Simulation summary

Within scalar-relativistic PBE0, a two-atom system of uncharged Li and Tl in free space (most stable electronic state found, E = 0 for the dissociated atoms) (remark: not checked against measurements; lacks spin-orbit coupling, which matters here) is found to have an interaction energy (1.3 Å apart) of 12.49 eV, an interaction energy (1.4 Å apart) of 8.610 eV, an interaction energy (1.5 Å apart) of 5.931 eV, an interaction energy (1.6 Å apart) of 4.064 eV, an interaction energy (1.8 Å apart) of 1.848 eV and an interaction energy (2 Å apart) of 0.635 eV. a two-atom system of uncharged As and Nb in free space (most stable electronic state found, E = 0 for the dissociated atoms) was studied in scalar-relativistic PBE0 (remark: not checked against measurements), where its interaction energy (0.7 Å apart) equals 635.5 eV, its interaction energy (0.8 Å apart) equals 386.2 eV, its interaction energy (0.9 Å apart) equals 245.6 eV, its interaction energy (1 Å apart) equals 159.2 eV, its interaction energy (1.1 Å apart) equals 104.0 eV and its interaction energy (1.2 Å apart) equals 67.68 eV. an isolated pair of neutral C and Bi atoms (lowest electronic state found, relative to the separate atoms) was studied in scalar-relativistic PBE0 (remark: not checked against measurements; lacks spin-orbit coupling, which matters here), where its interaction energy (1.4 Å apart) equals 7.537 eV, its interaction energy (1.5 Å apart) equals 2.896 eV, its interaction energy (1.6 Å apart) equals 0.021 eV, its interaction energy (1.8 Å apart) equals -2.514 eV and its interaction energy (2 Å apart) equals -2.894 eV. a two-atom system of uncharged Ga and Ba in free space (most stable electronic state found, E = 0 for the dissociated atoms) was studied in scalar-relativistic MP2 (remark: not checked against measurements), where its interaction energy (1.5 Å apart) equals 28.39 eV, its interaction energy (1.6 Å apart) equals 19.81 eV, its interaction energy (1.8 Å apart) equals 9.711 eV, its interaction energy (2 Å apart) equals 4.725 eV, its interaction energy (2.2 Å apart) equals 2.235 eV and its interaction energy (2.4 Å apart) equals 0.772 eV. Within scalar-relativistic MP2, an isolated pair of neutral Li and Be atoms (lowest electronic state found, relative to the separate atoms) (remark: not checked against measurements) is found to have an interaction energy (1.2 Å apart) of 5.826 eV, an interaction energy (1.3 Å apart) of 4.571 eV, an interaction energy (1.4 Å apart) of 3.456 eV, an interaction energy (1.5 Å apart) of 2.566 eV, an interaction energy (1.6 Å apart) of 1.875 eV and an interaction energy (1.8 Å apart) of 0.987 eV. an isolated pair of neutral Cu and Ru atoms (lowest electronic state found, relative to the separate atoms) was studied in scalar-relativistic ωB97M-V (remark: not checked against measurements), where its interaction energy (0.7 Å apart) equals 568.0 eV, its interaction energy (0.8 Å apart) equals 327.8 eV, its interaction energy (0.9 Å apart) equals 197.8 eV, its interaction energy (1 Å apart) equals 121.9 eV, its interaction energy (1.1 Å apart) equals 75.54 eV and its interaction energy (1.2 Å apart) equals 46.80 eV. a two-atom system of uncharged Co and Bi in free space (most stable electronic state found, E = 0 for the dissociated atoms) was studied in scalar-relativistic LDA (remark: not checked against measurements; lacks spin-orbit coupling, which matters here), where its interaction energy (1 Å apart) equals 190.5 eV, its interaction energy (1.1 Å apart) equals 120.5 eV, its interaction energy (1.2 Å apart) equals 75.39 eV, its interaction energy (1.3 Å apart) equals 47.30 eV, its interaction energy (1.4 Å apart) equals 29.48 eV and its interaction energy (1.5 Å apart) equals 17.44 eV. Within scalar-relativistic Hartree-Fock, a two-atom system of uncharged Lu and W in free space (most stable electronic state found, E = 0 for the dissociated atoms) (remark: not checked against measurements) is found to have an interaction energy (0.4 Å apart) of 9980.4 eV, an interaction energy (0.45 Å apart) of 6949.0 eV, an interaction energy (0.5 Å apart) of 4899.6 eV, an interaction energy (0.6 Å apart) of 2498.3 eV, an interaction energy (0.7 Å apart) of 1333.0 eV and an interaction energy (0.8 Å apart) of 752.5 eV. a two-atom system of uncharged P and Bi in free space (most stable electronic state found, E = 0 for the dissociated atoms) was studied in scalar-relativistic LDA (remark: not checked against measurements; lacks spin-orbit coupling, which matters here), where its interaction energy (1 Å apart) equals 150.8 eV, its interaction energy (1.1 Å apart) equals 98.42 eV, its interaction energy (1.2 Å apart) equals 64.82 eV, its interaction energy (1.3 Å apart) equals 42.34 eV, its interaction energy (1.4 Å apart) equals 26.87 eV and its interaction energy (1.5 Å apart) equals 16.11 eV. a two-atom system of uncharged C and Ar in free space (most stable electronic state found, E = 0 for the dissociated atoms) was studied in scalar-relativistic CCSD(T) (remark: not checked against measurements), where its interaction energy (0.1 Å apart) equals 8156.3 eV, its interaction energy (0.125 Å apart) equals 5743.2 eV, its interaction energy (0.15 Å apart) equals 4261.0 eV, its interaction energy (0.2 Å apart) equals 2576.5 eV, its interaction energy (0.25 Å apart) equals 1658.0 eV and its interaction energy (0.3 Å apart) equals 1108.0 eV. Within scalar-relativistic Hartree-Fock, a two-atom system of uncharged O and Lu in free space (most stable electronic state found, E = 0 for the dissociated atoms) (remark: not checked against measurements) is found to have an interaction energy (1.1 Å apart) of 26.32 eV, an interaction energy (1.2 Å apart) of 14.25 eV, an interaction energy (1.3 Å apart) of 6.639 eV, an interaction energy (1.4 Å apart) of 1.786 eV and an interaction energy (1.5 Å apart) of -1.211 eV. a two-atom system of uncharged Be and Ru in free space (most stable electronic state found, E = 0 for the dissociated atoms) was studied in scalar-relativistic r2SCAN (remark: not checked against measurements), where its interaction energy (0.125 Å apart) equals 8158.1 eV, its interaction energy (0.15 Å apart) equals 5899.5 eV, its interaction energy (0.2 Å apart) equals 3460.9 eV, its interaction energy (0.25 Å apart) equals 2243.9 eV, its interaction energy (0.3 Å apart) equals 1509.6 eV and its interaction energy (0.35 Å apart) equals 1034.4 eV.